DFT results

MgHgO2 (space group R-3m) was studied in HSE06, where its calculated electronic band gap equals 3.21 eV. the Sr-Pd-Al compound Sr2Pd2Al (space group Immm) was studied in r²SCAN, where its avg. imaginary dielectric constant from band-to-band transitions (800–2500 nm) equals 36.7, its volume-normalized absorption cross-section of a small spherical particle in water, averaged over λ = 700–1350 nm equals 6.0 μm² per μm³ and its volume-normalized absorption cross-section of a small spherical particle in water, averaged over λ = 400–700 nm equals 34.8 μm² per μm³.